DFT results

crystal & space group & system & theory & remark & result \\
\hline
Al$_{2}$AsBi & No. 122 & (110)-oriented surface, thickness t = 8.5 Å & HSE12+SOC & - & calculated smallest direct gap 1.631 eV \\
potassium tantalate (KTaO$_{3}$) & No. 38 & - & r2SCAN & doubtful & directionally averaged hole effective mass (harmonic mean) 1.470 mₑ \\
W$_{3}$Mo$_{2}$Ge$_{2}$Si$_{8}$ & No. 12 & (001)-oriented surface, thickness t = 11.4 Å & HSE06 & - & work function φ 4.2 eV \\
Nb3Rh7 & C2/m & - & PBEsol & without LO-TO splitting & highest-frequency Γ mode without LO–TO splitting 240 cm^-1 \\
YCu$_{4}$Al$_{2}$ & No. 139 & (101)-oriented surface, thickness t = 4.0 Å & HISS & - & DOS within ~0.2 eV of E$_{F}$ 0.325 states/eV per atom \\
Mg$_{2}$PdBi & No. 123 & neutral Pd on the Mg site, pure-element reservoirs, 32-atom supercell & r2SCAN & - & ΔE$_{f}$ 0.2 eV \\
Zr$_{3}$GeO & No. 63 & (110)-oriented surface, thickness t = 6.7 Å & r2SCAN+D3(BJ) & - & calculated E$_{gap}$ 0.0 eV \\
orthorhombic perovskite zinc metagermanate & - & Pb substitutional on Ge, 1-in-8 replacement & DD-r2SCANH & - & calculated largest energy gap near the Fermi level 4.252 eV; calculated gap between the highest occupied and lowest unoccupied levels 4.252 eV \\
Hf2SeTe3 & P-3m1 & neutral Hf interstitial, 36-atom cell, from the pure elements & HSE06+D3(BJ) & doubtful: it includes the strain energy of another functional's geometry & ΔE$_{f}$ -0.5 eV \\
CuAl$_{5}$ & - & slab cut parallel to the (110) plane, around 9 Å thick, {111} surface in the parent cubic setting, substitutional In on the outermost Al sites & PBEsol & doubtful & DOS within ~0.2 eV of E$_{F}$ 0.358 states/eV per atom \\
Hf$_{2}$RuZn & No. 123 & (110)-oriented surface, thickness t = 6.8 Å & r2SCAN+SOC & - & calculated E$_{gap}$ 0.0 eV \\
NbMo5Pt2 & P-4m2 & Pd substituting for Pt, 1 in 8 & HSE06 & - & energy of substitution 0.9 eV \\
beta-tellurium trioxide & - & Ta substitutional on Te, x_Ta = 25% & WC & - & total magnetization of the cell 0.954 μB; largest local spin magnetic moment μ$_{spin}$ 0.083 μB \\
Pd2Au4In3 & C2/c & - & HSE06 & doubtful: it includes the strain energy of another functional's geometry & formation enthalpy -0.4 eV atom⁻¹ \\
Nb4Mo3Ru2 & P-3m1 & (10-10) surface, 7.7 Å film & r2SCAN+rVV10 & doubtful & DOS within ~0.2 eV of E$_{F}$ 0.851 states/eV per atom \\
Sr$_{2}$N$_{2}$I & No. 2 & Na substitutional on Sr, 1-in-12 replacement & PBEsol & doubtful: it relaxed to a cell whose proportions differ from the given one's by over 8% & DOS within ~0.4 eV of E$_{F}$ 0.416 states/eV per atom \\